DFT results

[rev-vdW-DF2] outward migration of F at the tetragonal MoSi2(110) surface with mixed Mo/Si termination, 1.9 F atoms/nm², from its most stable site 2.15 to 4.3 Å deep to that on the surface (remark: not checked against measurements; metastable, as a structure with a displaced host atom lies over 1 eV lower; the saddle leads to a state with a displaced host atom; not the effective barrier, as the route passes a lower minimum that would trap the atom): saddle-point energy relative to the initial site, ZPE not included = 0.01 eV
[r2SCAN+rVV10 on rescaled rev-vdW-DF2 geometries] N out-diffusion at the Ni/Si-terminated NiSi(010) surface, axes b < a < c, 1.7 N atoms/nm², from its most stable site 2.15 to 4.3 Å deep to that up to 2.15 Å deep (remark: not checked against measurements; run without spin, though it may be magnetic; the saddle leads to a state with a displaced host atom; not the effective barrier, as the route passes a lower minimum that would trap the atom): saddle-point energy relative to the initial site, ZPE not included = 0.53 eV
[BEEF-vdW on rescaled rev-vdW-DF2 geometries] outward diffusion of H at the Al-terminated RuAl(100) surface, the most weakly bound atom of an adsorbed layer of 9.8 H atoms/nm² (7 per cell), with the others left on the surface, from its most stable site 2.15 to 4.3 Å deep to that up to 2.15 Å deep (remark: not checked against measurements; not the effective barrier, as the route passes a lower minimum that would trap the atom): saddle-point energy relative to the initial site, ZPE not included = 0.28 eV
[RPBE on rescaled rev-vdW-DF2 geometries] outward diffusion of N at the Si/Ti-terminated C54-TiSi2(131) surface, axes a < b < c, the most weakly bound atom of an adsorbed layer of 9.5 N atoms/nm² (7 per cell), with the others left on the surface, from its most stable site 2.15 to 4.3 Å deep to that up to 2.15 Å deep (remark: not checked against measurements; the layer reconstructs the surface, and other reconstructions may be lower; not the effective barrier, as the route passes a lower minimum that would trap the atom): saddle-point energy relative to the initial site, ZPE not included = 0.04 eV
[RPBE on rescaled rev-vdW-DF2 geometries] outward migration of atomic fluorine at the silicon-terminated (111) surface of NiSi2, the most weakly bound atom of an adsorbed layer of 9.8 F atoms/nm² (5 per cell), with the others left on the surface, from its most stable site 2.58 to 5.16 Å deep to that up to 2.58 Å deep (remark: not checked against measurements; a whole plane shifted sideways, so it may depend on the slab's size; not the effective barrier, as the route passes a lower minimum that would trap the atom): saddle-point energy relative to the initial site, ZPE not included = 0.47 eV
[rev-vdW-DF2] inward transport of atomic nitrogen at the ScSi (010) facet terminated by scandium, axes c < a < b, the most weakly bound atom of an adsorbed layer of 5.2 N atoms/nm² (3 per cell), with the others left on the surface, from its most stable site up to 2.15 Å deep to that 2.15 to 4.3 Å deep (remark: not checked against measurements; not the effective barrier, as the route passes a lower minimum that would trap the atom): saddle-point energy relative to the initial site, ZPE not included = 0.60 eV
[BEEF-vdW on rescaled rev-vdW-DF2 geometries] O in-diffusion at Si-terminated tetragonal WSi2(112), the most weakly bound atom of an adsorbed layer of 4.8 O atoms/nm² (4 per cell), with the others left on the surface, from its most stable site on the surface to that up to 2.15 Å deep (remark: not checked against measurements; a lower route may have been missed; the saddle leads to a state with another adatom moved; not the effective barrier, as the route passes a lower minimum that would trap the atom): saddle-point energy relative to the initial site, ZPE not included = 2.77 eV
[r2SCAN+rVV10 on rescaled rev-vdW-DF2 geometries] diffusion of N toward the bulk at the Co/Si-terminated CoSi(100) surface, the most weakly bound atom of an adsorbed layer of 10.3 N atoms/nm² (8 per cell), with the others left on the surface, from its most stable site on the surface to that up to 2.15 Å deep (remark: not checked against measurements; the slab may have a lower magnetic state; metastable, as a structure with another adatom moved lies over 1 eV lower; a whole plane shifted sideways, so it may depend on the slab's size; the saddle leads to a state with a displaced host atom; not the effective barrier, as the route passes a lower minimum that would trap the atom): saddle-point energy relative to the initial site, ZPE not included = 0.15 eV
[BEEF-vdW on rescaled rev-vdW-DF2 geometries] outward F diffusion at the Al-terminated (110) surface of γ-TiAl, indices of the four-atom cell, the most weakly bound atom of an adsorbed layer of 10.2 F atoms/nm² (7 per cell), with the others left on the surface, from its most stable site 2.15 to 5 Å deep to that up to 2.15 Å deep (remark: not checked against measurements; a whole plane shifted sideways, so it may depend on the slab's size; not the effective barrier, as the route passes a lower minimum that would trap the atom): saddle-point energy relative to the initial site, ZPE not included = 0.21 eV
[BEEF-vdW on rescaled rev-vdW-DF2 geometries] inward H diffusion at Ir(111), the most weakly bound atom of an adsorbed layer of 10.3 H atoms/nm² (6 per cell), with the others left on the surface, from its most stable site up to 2.15 Å deep to that 2.15 to 4.3 Å deep (remark: not checked against measurements; metastable, as a structure with another adatom moved lies lower; not the effective barrier, as the route passes a lower minimum that would trap the atom): saddle-point energy relative to the initial site, ZPE not included = 0.27 eV
[r2SCAN+rVV10 on rescaled rev-vdW-DF2 geometries] nitrogen outdiffusion at the ruthenium (10-11) surface, the most weakly bound atom of an adsorbed layer of 4.5 N atoms/nm² (3 per cell), with the others left on the surface, from its most stable site 2.15 to 4.3 Å deep to that up to 2.15 Å deep (remark: not checked against measurements; not the effective barrier, as the route passes a lower minimum that would trap the atom): saddle-point energy relative to the initial site, ZPE not included = 1.25 eV
[rev-vdW-DF2] fluorine outdiffusion at the copper (111) surface, 2.0 F atoms/nm², from its most stable site 2.15 to 4.3 Å deep to that up to 2.15 Å deep (remark: not checked against measurements; a lower minimum on the inner side makes the barrier from there higher; the saddle leads to a state with a displaced host atom; not the effective barrier, as the route passes a lower minimum that would trap the atom): saddle-point energy relative to the initial site, ZPE not included = 0.11 eV
[RPBE on rescaled rev-vdW-DF2 geometries] N penetration into Al-terminated θ-CuAl2(001), the most weakly bound atom of an adsorbed layer of 9.6 N atoms/nm² (7 per cell), with the others left on the surface, from its most stable site up to 2.15 Å deep to that 2.15 to 5 Å deep (remark: not checked against measurements; the layer reconstructs the surface, and other reconstructions may be lower; a whole plane shifted sideways, so it may depend on the slab's size; metastable, as a structure with another adatom moved lies lower; the saddle leads to a state with another adatom moved; not the effective barrier, as the route passes a lower minimum that would trap the atom): saddle-point energy relative to the initial site, ZPE not included = 1.28 eV
[RPBE on rescaled rev-vdW-DF2 geometries] F out-diffusion at the Ru/Si-terminated CsCl-type RuSi(110) surface, the most weakly bound atom of an adsorbed layer of 9.6 F atoms/nm² (7 per cell), with the others left on the surface, from its most stable site up to 2.15 Å deep to that on the surface (remark: not checked against measurements; a host atom moved far off its site; metastable, as a structure with a displaced host atom lies over 1 eV lower; the saddle leads to a state with a displaced host atom; not the effective barrier, as the route passes a lower minimum that would trap the atom): saddle-point energy relative to the initial site, ZPE not included = 0.16 eV
[RPBE on rescaled rev-vdW-DF2 geometries] oxygen outdiffusion at the platinum (111) surface, the most weakly bound atom of an adsorbed layer of 14.8 O atoms/nm² (7 per cell), with the others left on the surface, from its most stable site up to 2.15 Å deep to that on the surface (remark: not checked against measurements; a host atom moved far off its site; metastable, as a structure with a displaced host atom lies lower; the saddle leads to a state with a displaced host atom; not the effective barrier, as the route passes a lower minimum that would trap the atom): saddle-point energy relative to the initial site, ZPE not included = 1.11 eV
[BEEF-vdW on rescaled rev-vdW-DF2 geometries] inward transport of atomic fluorine at the NiAl (100) facet terminated by aluminum, the most weakly bound atom of an adsorbed layer of 10.6 F atoms/nm² (7 per cell), with the others left on the surface, from its most stable site up to 2.15 Å deep to that 2.15 to 4.3 Å deep (remark: not checked against measurements; run without spin, though it may be magnetic; not the effective barrier, as the route passes a lower minimum that would trap the atom): saddle-point energy relative to the initial site, ZPE not included = 2.85 eV
[r2SCAN+rVV10 on rescaled rev-vdW-DF2 geometries] outward migration of atomic nitrogen at the silicon-terminated (021) surface of ZrSi2, axes c < a < b, the most weakly bound atom of an adsorbed layer of 9.8 N atoms/nm² (6 per cell), with the others left on the surface, from its most stable site up to 2.58 Å deep to that on the surface (remark: not checked against measurements; the layer reconstructs the surface, and other reconstructions may be lower; metastable, as a structure with one of the layer's atoms under the surface lies lower; not the effective barrier, as the route passes a lower minimum that would trap the atom): saddle-point energy relative to the initial site, ZPE not included = 0.37 eV
[RPBE on rescaled rev-vdW-DF2 geometries] outward diffusion of O at the Si-terminated NbSi2(10-12) surface, the most weakly bound atom of an adsorbed layer of 9.8 O atoms/nm² (10 per cell), with the others left on the surface, from its most stable site 2.15 to 4.3 Å deep to that up to 2.15 Å deep (remark: not checked against measurements; the layer reconstructs the surface, and other reconstructions may be lower; not the effective barrier, as the route passes a lower minimum that would trap the atom): saddle-point energy relative to the initial site, ZPE not included = 0.76 eV